Relaxed structures from a DFT study of Mg on In's site next to a vacancy of In in In2O3 (Ia-3)

They can include metastable forms and reference structures, such as a clean host or a free molecule. Learned potentials proposed many of the starting structures, and made any amorphous part.

A periodic cell (In62MgO96, net moment 2 μB), relaxed in HSE06:
159
Lattice="0 -10.157 -10.157 0 -10.157 10.157 -10.157 0 10.157" pbc="T T T"
In -2.182 -10.166 -7.638
In -0.018 -7.618 -7.27
O -0.956 -11.576 -6.406
O -1.452 -8.827 -6.008
In -0.009 -15.23 -5.071
In -2.54 -12.344 -5.097
In -0.006 -10.158 -5.071
O -1.424 -13.884 -4.1
O -3.846 -8.799 -4.089
O -4.138 -11.556 -3.767
O -0.982 -6.514 -3.733
O -1.368 -11.118 -3.649
O -6.679 -9.811 -3.1
In -0.006 -12.695 -2.887
In -2.943 -10.142 -2.587
In -2.139 -5.019 -2.552
In -2.136 -15.292 -2.531
In -4.906 -12.875 -2.331
O -6.768 -10.527 -2.155
In -0.004 -7.62 -2.198
O -3.682 -14.324 -1.401
O -1.391 -9.191 -1.432
O -0.95 -3.65 -1.355
O -0.976 -13.803 -1.343
O -4.141 -8.755 -1.308
O -1.386 -16.595 -0.962
O -3.832 -11.52 -0.999
O -1.419 -6.421 -0.981
In -5.076 -15.24 0.022
In -2.539 -13.048 0.005
In -0.004 -10.164 -0.009
In -2.502 -7.94 0.022
In -0.008 -5.085 -0.008
In -2.52 -2.87 -0.014
In -7.709 -12.431 0.065
In -4.944 -10.122 0.161
O -1.465 -11.486 0.931
O -3.659 -16.582 0.989
O -6.446 -8.832 0.967
O -3.654 -6.416 0.973
O -1.401 -1.348 0.963
O -6.069 -11.579 1.213
O -4.124 -13.803 1.335
O -0.96 -8.743 1.333
O -4.094 -3.646 1.349
O -0.985 -18.91 1.371
O -1.356 -14.256 1.418
O -6.427 -6.057 1.422
O -1.34 -4.112 1.418
O -8.811 -11.164 1.489
O -3.675 -9.142 1.491
In -0.002 -12.697 2.195
In -5.082 -7.587 2.216
In -0.023 -2.544 2.215
In -2.876 -15.243 2.542
In -7.298 -10.141 2.533
In -2.873 -5.07 2.544
In -2.146 -10.157 2.582
In -5.073 -12.696 2.875
In -0.009 -7.617 2.873
In -5.067 -2.527 2.895
O -3.749 -11.126 3.633
O -6.42 -4.122 3.642
O -3.689 -0.986 3.623
O -4.124 -16.658 3.747
O -1.362 -16.22 3.67
O -6.418 -14.27 3.656
O -9.191 -13.806 3.743
O -0.977 -11.571 3.715
O -8.828 -9.182 3.665
O -6.061 -8.741 3.725
O -4.088 -6.511 3.738
O -1.34 -6.048 3.661
O -3.651 -13.887 4.098
O -6.5 -11.513 4.05
O -1.395 -8.81 4.123
O -8.745 -6.439 4.124
O -3.651 -3.748 4.113
Mg -4.934 -0.07 4.886
In -5.077 -5.111 5.049
In -7.618 -2.868 5.035
In -2.559 -17.452 5.083
In -5.074 -15.232 5.063
In -7.627 -13.042 5.067
In -2.507 -12.342 5.081
In -5.077 -10.159 5.069
In -7.628 -7.969 5.084
In -2.514 -7.284 5.098
In -10.152 -5.077 5.082
O -1.386 -13.874 6.041
O -8.734 -11.505 6.044
O -3.667 -8.816 6.044
O -6.446 -16.728 6.101
O -6.485 -6.449 6.05
O -6.053 -13.863 6.417
O -4.125 -11.591 6.406
O -9.19 -8.748 6.433
O -0.947 -6.509 6.434
O -6.029 -3.71 6.387
O -3.686 -16.137 6.483
O -8.805 -14.267 6.492
O -1.358 -11.106 6.503
O -6.424 -9.199 6.49
O -3.722 -6.049 6.504
O -8.786 -4.147 6.488
In -5.073 -7.614 7.274
In -4.922 -17.611 7.354
In -7.274 -15.236 7.631
In -7.961 -10.16 7.617
In -2.885 -10.155 7.618
In -7.279 -5.081 7.596
In -10.053 -17.849 7.951
In -5.074 -12.697 7.961
O -8.784 -16.168 8.742
O -3.722 -14.262 8.734
O -6.425 -11.12 8.738
O -1.355 -9.199 8.731
O -8.803 -6.05 8.744
O -6.016 -16.626 8.837
O -9.192 -11.571 8.802
O -4.126 -8.722 8.82
O -6.054 -6.441 8.817
O -9.147 -1.554 8.937
O -6.436 -3.562 9.121
O -6.487 -13.875 9.184
O -3.667 -11.496 9.184
O -8.744 -8.811 9.187
O -8.836 -18.861 9.362
In -10.102 -0.02 10.104
In -7.633 -17.425 10.181
In -10.151 -15.241 10.155
In -5.073 -15.201 10.181
In -7.62 -12.344 10.161
In -5.082 -10.151 10.167
In -2.514 -7.968 10.16
In -7.625 -7.28 10.173
O -8.741 -13.883 11.109
O -6.506 -8.807 11.179
O -8.741 -3.801 11.163
O -9.2 -16.622 11.537
O -6.051 -11.578 11.498
O -9.197 -6.515 11.49
O -8.823 -11.133 11.576
O -3.749 -9.18 11.585
O -6.42 -6.046 11.583
In -5.089 -7.648 12.398
In -7.978 -15.236 12.699
In -7.258 -10.192 12.747
In -7.966 -5.084 12.698
O -8.818 -9.165 13.741
O -9.2 -13.854 13.856
O -6.041 -8.772 14.03
O -8.734 -6.367 14.233
O -6.429 -11.495 14.281
In -7.666 -7.911 15.139
In -10.083 -10.129 15.3
O -8.847 -11.619 16.034
O -9.118 -8.592 16.451
In -10.06 -12.629 17.433

A periodic cell (In62MgO96, charge -1, net moment 1 μB), relaxed in HSE06:
159
Lattice="0 -10.157 -10.157 0 -10.157 10.157 -10.157 0 10.157" pbc="T T T"
In -2.202 -10.162 -7.628
In -0.025 -7.617 -7.276
O -0.955 -11.575 -6.416
O -1.435 -8.823 -6.017
In -2.528 -12.346 -5.104
O -1.414 -13.887 -4.112
O -3.783 -8.819 -4.104
O -4.055 -11.591 -3.784
O -1.321 -11.117 -3.656
O -0.983 -6.516 -3.734
O -6.172 -9.736 -3.01
In -2.897 -10.145 -2.591
In -2.167 -5.044 -2.556
In -2.164 -15.268 -2.537
In -4.977 -12.765 -2.322
O -6.173 -10.591 -2.03
O -3.715 -14.284 -1.425
O -0.979 -13.8 -1.352
O -1.338 -9.196 -1.439
O -0.97 -3.661 -1.364
O -4.04 -8.7 -1.307
O -1.41 -16.584 -0.968
O -3.755 -11.499 -0.998
O -1.41 -6.421 -0.979
In -5.078 -15.223 0.002
In -0.007 -15.238 -0.008
In -2.548 -13.032 -0.014
In -7.718 -12.398 0.029
In -5.015 -10.086 0.033
In -2.495 -7.943 0.018
In -0.007 -5.077 -0.015
In -2.528 -2.873 -0.017
O -1.444 -11.49 0.932
O -3.672 -16.577 0.983
O -6.467 -8.808 0.964
O -3.649 -6.413 0.975
O -1.421 -1.346 0.966
O -6.075 -11.562 1.184
O -4.128 -13.798 1.328
O -0.963 -8.744 1.332
O -4.102 -3.647 1.342
O -1.007 -18.905 1.371
O -1.369 -14.255 1.409
O -6.43 -6.052 1.419
O -1.342 -4.11 1.414
O -8.823 -11.153 1.478
O -3.708 -9.164 1.453
In -0.01 -12.694 2.193
In -5.077 -7.6 2.201
In -0.021 -2.54 2.203
In -2.886 -15.242 2.537
In -7.292 -10.138 2.508
In -2.878 -5.072 2.539
In -2.176 -10.16 2.556
In -5.086 -12.69 2.852
In -0.011 -7.622 2.874
In -5.064 -2.521 2.898
O -3.762 -11.131 3.631
O -6.424 -4.121 3.642
O -3.709 -0.976 3.636
O -4.127 -16.663 3.743
O -1.372 -16.219 3.669
O -6.42 -14.275 3.653
O -9.194 -13.81 3.736
O -1.002 -11.572 3.705
O -8.82 -9.181 3.653
O -6.06 -8.741 3.72
O -4.097 -6.513 3.736
O -1.342 -6.051 3.655
O -6.507 -11.515 4.032
O -3.666 -13.89 4.092
O -1.419 -8.814 4.108
O -8.751 -6.438 4.12
O -3.647 -3.753 4.102
In -7.626 -2.866 5.043
Mg -4.982 -0.1 4.988
In -2.566 -17.462 5.092
In -5.076 -15.25 5.071
In -0.006 -15.234 5.079
In -7.622 -13.05 5.058
In -2.523 -12.349 5.074
In -10.149 -10.158 5.074
In -5.085 -10.161 5.059
In -7.626 -7.965 5.073
In -2.523 -7.283 5.092
In -5.08 -5.099 5.051
In -0.006 -5.083 5.084
O -1.41 -13.885 6.039
O -8.712 -11.506 6.036
O -3.675 -8.815 6.04
O -6.491 -6.444 6.045
O -6.468 -16.728 6.092
O -6.054 -13.866 6.414
O -4.144 -11.592 6.402
O -9.18 -8.744 6.425
O -0.968 -6.5 6.435
O -6.036 -3.695 6.386
O -3.719 -16.178 6.497
O -8.8 -14.271 6.485
O -1.385 -11.111 6.498
O -6.425 -9.198 6.483
O -3.732 -6.05 6.498
O -8.798 -4.153 6.489
In -4.993 -17.72 7.339
In -10.152 -12.698 7.263
In -5.081 -7.611 7.267
In -7.271 -15.251 7.624
In -7.958 -10.16 7.612
In -2.904 -10.155 7.614
In -7.275 -5.067 7.596
In -10.075 -17.845 7.949
In -5.082 -12.701 7.959
In -10.151 -7.619 7.957
O -8.799 -16.159 8.734
O -3.733 -14.264 8.731
O -6.425 -11.121 8.737
O -1.383 -9.195 8.727
O -8.799 -6.048 8.742
O -6.028 -16.641 8.832
O -9.181 -11.576 8.799
O -4.144 -8.722 8.818
O -6.054 -6.441 8.811
O -9.195 -1.555 8.937
O -6.457 -3.569 9.124
O -6.492 -13.88 9.18
O -3.675 -11.498 9.181
O -8.721 -8.811 9.185
O -8.886 -18.837 9.382
In -10.148 -10.163 10.148
In -7.645 -17.42 10.17
In -5.077 -15.216 10.171
In -7.62 -12.347 10.162
In -5.09 -10.15 10.169
In -2.53 -7.961 10.158
In -7.62 -7.273 10.172
O -8.748 -13.881 11.105
O -6.512 -8.806 11.187
O -8.739 -3.787 11.152
O -9.211 -16.613 11.535
O -6.051 -11.578 11.497
O -9.201 -6.513 11.488
O -8.815 -11.133 11.578
O -3.761 -9.176 11.583
O -6.422 -6.04 11.575
In -5.102 -7.65 12.407
In -7.981 -15.234 12.695
In -7.971 -5.085 12.694
In -7.255 -10.194 12.76
O -8.831 -9.176 13.743
O -9.209 -13.857 13.851
O -6.052 -8.778 14.044
O -8.734 -6.382 14.234
O -6.44 -11.509 14.28
In -7.678 -7.945 15.169
In -10.111 -10.134 15.293
O -8.894 -11.638 16.008
O -9.169 -8.593 16.443
In -10.081 -12.632 17.428
In -10.126 -10.173 20.258

A periodic cell (In62MgO96, charge -3, net moment 1 μB), relaxed in HSE06:
159
Lattice="0 -10.157 -10.157 0 -10.157 10.157 -10.157 0 10.157" pbc="T T T"
In -2.214 -10.157 -7.608
In -0.017 -7.618 -7.281
O -0.944 -11.575 -6.415
O -1.402 -8.818 -6.03
In -2.514 -12.344 -5.102
Mg -5.02 -10.258 -5.025
O -1.402 -13.887 -4.113
O -3.675 -8.827 -4.125
O -3.997 -11.61 -3.782
O -1.28 -11.116 -3.654
O -0.97 -6.511 -3.729
O -6.064 -9.69 -3.113
In -2.866 -10.144 -2.589
In -2.19 -5.069 -2.552
In -2.188 -15.241 -2.533
In -5.04 -12.634 -2.298
O -6.119 -10.634 -1.988
O -3.736 -14.249 -1.435
O -0.97 -13.8 -1.351
O -1.296 -9.198 -1.434
O -0.992 -3.675 -1.364
O -3.983 -8.675 -1.314
O -1.424 -16.574 -0.965
O -3.661 -11.482 -0.982
O -1.401 -6.422 -0.972
In -5.059 -10.08 -0.08
In -5.074 -15.202 -0.008
In -0.007 -15.236 -0.006
In -2.54 -13.022 -0.021
In -7.726 -12.364 -0.002
In -2.486 -7.951 0.019
In -5.076 -5.079 0.007
In -0.002 -5.07 -0.014
In -2.534 -2.877 -0.009
O -1.414 -11.494 0.948
O -3.678 -16.57 0.985
O -6.47 -8.802 0.953
O -3.64 -6.413 0.979
O -1.44 -1.343 0.981
O -6.078 -11.555 1.168
O -4.12 -13.793 1.331
O -0.956 -8.744 1.339
O -4.108 -3.65 1.346
O -1.021 -18.899 1.37
O -1.365 -14.255 1.411
O -3.725 -9.182 1.423
O -6.425 -6.055 1.422
O -1.34 -4.11 1.42
O -8.833 -11.139 1.472
In -0.007 -12.692 2.202
In -5.064 -7.616 2.188
In -0.015 -2.537 2.2
In -2.888 -15.239 2.538
In -2.195 -10.164 2.54
In -7.278 -10.138 2.489
In -2.88 -5.074 2.542
In -5.094 -12.688 2.838
In -0.004 -7.628 2.886
In -5.053 -2.509 2.916
O -3.768 -11.134 3.633
O -8.802 -9.179 3.647
O -6.42 -4.116 3.648
O -4.117 -16.664 3.744
O -1.365 -16.214 3.67
O -6.416 -14.282 3.66
O -9.192 -13.815 3.739
O -1.018 -11.576 3.709
O -6.052 -8.74 3.718
O -4.104 -6.512 3.738
O -1.34 -6.053 3.657
O -3.716 -0.968 3.66
O -6.51 -11.515 4.026
O -3.673 -13.894 4.094
O -1.44 -8.817 4.099
O -8.746 -6.434 4.119
O -3.637 -3.755 4.105
In -2.549 -17.462 5.099
In -5.072 -15.269 5.087
In -0.004 -15.231 5.083
In -7.612 -13.056 5.06
In -2.537 -12.356 5.074
In -10.131 -10.158 5.071
In -5.088 -10.161 5.056
In -7.618 -7.959 5.069
In -2.529 -7.279 5.092
In -5.079 -5.08 5.065
In 0 -5.093 5.092
In -7.626 -2.86 5.06
O -1.424 -13.894 6.042
O -8.689 -11.506 6.04
O -3.679 -8.813 6.045
O -6.494 -6.431 6.049
O -6.482 -16.73 6.091
O -6.049 -13.871 6.42
O -4.157 -11.592 6.405
O -9.167 -8.738 6.425
O -0.99 -6.485 6.443
O -6.036 -3.666 6.398
O -3.738 -16.21 6.51
O -8.792 -14.275 6.489
O -1.408 -11.118 6.503
O -6.42 -9.193 6.485
O -3.742 -6.047 6.5
O -8.803 -4.153 6.498
In -5.052 -17.852 7.311
In -10.139 -12.7 7.266
In -5.086 -7.606 7.271
In -7.259 -15.272 7.623
In -7.949 -10.16 7.617
In -2.92 -10.156 7.619
In -7.265 -5.047 7.606
In -10.102 -17.836 7.958
In -5.086 -12.707 7.965
In -10.138 -7.617 7.962
O -8.806 -16.157 8.732
O -3.742 -14.266 8.736
O -6.42 -11.124 8.746
O -1.406 -9.189 8.732
O -8.792 -6.043 8.747
O -6.03 -16.669 8.826
O -9.168 -11.58 8.807
O -4.158 -8.723 8.825
O -6.05 -6.438 8.814
O -9.263 -1.567 8.951
O -6.474 -3.567 9.13
O -6.495 -13.89 9.185
O -3.679 -11.5 9.188
O -8.697 -8.811 9.19
O -8.923 -18.822 9.397
In -7.644 -17.425 10.161
In -7.612 -12.351 10.174
In -10.131 -10.162 10.158
In -5.092 -10.149 10.182
In -2.544 -7.953 10.165
In -7.609 -7.267 10.179
O -8.744 -13.882 11.113
O -8.735 -3.772 11.15
O -6.515 -8.807 11.205
O -9.207 -16.61 11.536
O -6.045 -11.579 11.509
O -9.198 -6.51 11.495
O -8.799 -11.133 11.591
O -3.768 -9.171 11.593
O -6.418 -6.034 11.577
In -5.11 -7.649 12.428
In -7.97 -15.233 12.698
In -7.97 -5.087 12.7
In -7.243 -10.193 12.788
O -8.838 -9.192 13.76
O -9.204 -13.857 13.857
O -6.058 -8.777 14.07
O -8.729 -6.401 14.247
O -6.44 -11.513 14.3
In -7.687 -7.987 15.222
In -10.14 -10.141 15.293
O -8.93 -11.651 16
O -9.244 -8.583 16.438
In -10.106 -12.641 17.429
In -10.151 -10.168 20.264

A periodic cell (In62MgO96, charge -2), relaxed in HSE06:
159
Lattice="0 -10.157 -10.157 0 -10.157 10.157 -10.157 0 10.157" pbc="T T T"
In -2.184 -10.159 -7.622
O -0.971 -11.579 -6.431
O -1.405 -8.812 -6.059
In -2.547 -12.332 -5.091
In -0.004 -10.154 -5.069
O -3.672 -8.836 -4.182
O -1.425 -13.883 -4.118
O -4.152 -11.601 -3.797
O -1.371 -11.114 -3.669
O -0.955 -6.51 -3.732
In -0.02 -12.679 -2.883
In -2.143 -15.275 -2.557
In -2.926 -10.144 -2.482
In -2.19 -5.104 -2.533
In -4.865 -12.871 -2.261
In -0.005 -7.637 -2.175
O -3.933 -8.593 -1.464
O -3.667 -14.424 -1.399
O -0.947 -13.83 -1.353
O -1.281 -9.221 -1.418
O -0.945 -3.644 -1.379
O -3.581 -11.669 -1.159
O -1.397 -16.602 -0.973
O -1.398 -6.43 -0.96
In -5.032 -15.271 0.026
In -2.531 -13.03 0.003
In -10.083 -10.075 0.041
In -2.592 -7.996 0.02
In -0.002 -5.088 -0.011
In -2.516 -2.864 -0.019
In -7.426 -12.477 0.269
O -3.654 -6.342 0.927
O -1.393 -1.317 0.944
O -3.629 -16.608 0.99
O -1.414 -11.502 0.974
O -6.696 -8.669 1.17
O -0.89 -8.744 1.333
O -4.087 -3.602 1.326
O -0.958 -18.876 1.357
O -1.336 -14.266 1.421
O -4.084 -13.841 1.356
O -8.814 -11.156 1.411
O -6.412 -5.957 1.403
O -1.326 -4.091 1.402
O -6.074 -11.646 1.498
O -3.603 -8.979 1.601
In -5.107 -7.656 2.147
In -0.001 -12.689 2.193
In -2.864 -15.24 2.548
In -7.215 -10.148 2.529
In -2.209 -10.134 2.532
In -2.897 -5.079 2.504
In -5.051 -12.699 2.926
In -10.118 -7.626 2.893
In -5.068 -2.527 2.877
O -1.345 -6.034 3.635
O -3.737 -0.96 3.633
O -4.099 -16.657 3.728
O -1.334 -16.22 3.662
O -6.422 -14.287 3.68
O -9.185 -13.806 3.726
O -0.974 -11.572 3.722
O -3.719 -11.138 3.694
O -8.806 -9.213 3.675
O -4.125 -6.485 3.706
O -6.43 -4.077 3.672
O -6.014 -8.734 3.814
O -3.649 -13.904 4.121
O -1.401 -8.799 4.118
O -8.712 -6.429 4.11
O -3.653 -3.731 4.093
O -6.486 -11.502 4.194
In -2.556 -7.271 5.035
In -5.085 -5.097 5.039
In -2.54 -17.448 5.084
In -5.073 -15.251 5.089
In -7.616 -13.039 5.09
In -2.539 -12.346 5.073
In -5.069 -10.154 5.101
In 0 -10.148 5.059
In -7.597 -7.982 5.081
In -10.141 -5.104 5.068
In -0.005 -5.07 5.064
In -7.622 -2.847 5.081
O -6.494 -16.594 6.045
O -1.42 -13.915 6.016
O -8.753 -11.502 6.064
O -3.638 -8.808 6.064
O -6.498 -6.42 6.057
O -6.044 -13.827 6.43
O -4.102 -11.579 6.441
O -9.177 -8.732 6.428
O -0.968 -6.499 6.402
O -6.026 -3.682 6.424
O -6.445 -19.384 6.54
O -3.722 -16.202 6.482
O -8.815 -14.264 6.491
O -1.362 -11.132 6.484
O -6.408 -9.177 6.547
O -3.728 -6.047 6.47
O -8.788 -4.117 6.481
In -0.006 -12.719 7.164
In -5.083 -17.807 7.29
In -5.066 -7.604 7.27
In -7.272 -15.241 7.617
In -7.959 -10.153 7.623
In -2.874 -10.154 7.623
In -7.25 -5.062 7.622
In -10.145 -17.781 7.948
In -5.075 -12.694 7.961
O -7.864 -1.334 8.646
O -8.816 -16.188 8.731
O -3.715 -14.244 8.719
O -6.414 -11.123 8.738
O -1.343 -9.2 8.749
O -8.789 -6.028 8.735
O -9.319 -1.39 8.747
O -6.065 -16.635 8.803
O -9.174 -11.578 8.813
O -4.107 -8.721 8.818
O -6.039 -6.479 8.818
O -8.748 -18.955 9.118
O -6.493 -13.871 9.175
O -3.653 -11.487 9.188
O -8.696 -8.804 9.186
O -6.354 -3.672 9.183
In -7.621 -17.441 10.15
In -5.075 -15.219 10.144
In -10.148 -15.233 10.156
In -7.613 -12.348 10.154
In -10.144 -10.154 10.162
In -5.073 -10.154 10.152
In -2.522 -7.974 10.152
In -7.607 -7.265 10.157
O -8.738 -13.873 11.123
O -6.48 -8.803 11.125
O -8.716 -3.784 11.137
O -9.206 -16.627 11.509
O -6.046 -11.565 11.494
O -9.166 -6.495 11.501
O -8.799 -11.131 11.576
O -3.721 -9.194 11.572
O -6.405 -6.05 11.584
In -10.156 -2.529 12.34
In -5.061 -7.63 12.36
In -7.952 -15.225 12.684
In -7.271 -10.149 12.687
In -7.954 -5.104 12.724
In -10.154 -7.623 13.031
O -8.798 -9.179 13.795
O -9.19 -13.821 13.887
O -6.055 -8.727 13.887
O -6.502 -11.491 14.245
O -8.739 -6.423 14.269
In -5.106 -10.151 15.245
In -7.615 -7.973 15.246
O -8.777 -11.486 16.162
O -9.22 -8.693 16.521
Mg -8.074 -9.95 17.593
